First-principles data

SrPb5Te6 (space group C2/m) (+1.5% biaxial strain in the (010) plane) was studied in DFT-r2SCAN, where its length of lattice vector a equals 8.170 angstrom, its b-axis length equals 13.79 angstrom, its lattice parameter c equals 8.166 angstrom, its volumetric mass density equals 7.232 g cm⁻³, its average nearest-neighbor distance ⟨d_NN⟩ equals 3.272 angstrom and its distance from strontium to the closest atom in its first coordination shell equals 3.329 angstrom.
trigonal Li2H6PtO6 (space group P-3, #147) ((0001)-plane biaxial strain: -0.75%) was studied in DFT (LDA), where its calculated lowest direct band-gap energy E_dir equals 2.668 eV.
trigonal ordered CdS0.25Te0.75 (space group P3m1, #156) was studied in r2SCAN+D3(BJ), where its calculated band gap equals 0.73 eV.
tetragonal Sr2AlO4 (space group I4/mmm, #139) was studied in HSE12s, where its C44 equals 60.01 GPa, its ν_VRH equals 0.276, its speed of sound (longitudinal, polycrystalline) equals 6.543 km/s, its shear sound speed (polycrystalline) equals 3.638 km/s and its θ_D from the mean sound velocity equals 517.4 K.
Within DFT-HSE06, tetragonal La2NiO2 (space group I4/mmm, #139) is found to have a calculated band gap of 0.25 eV.
Within DFT-HSE06, orthorhombic Nb4Mo3Ru (space group Pmmm, #47) is found to have a formation energy per atom of -0.27 eV atom⁻¹.
Within TM, rhombohedral RbYIn2Br6 (space group R3, #146) is found to have a calculated lowest direct band-gap energy E_dir of 3.027 eV.
Within DFT-HSE06, monoclinic SrCu2Ga (space group C2/m, #12) is found to have a wavenumber of the lowest-lying optical phonon at the Brillouin zone centre (negative if imaginary) of 67.96 cm-1.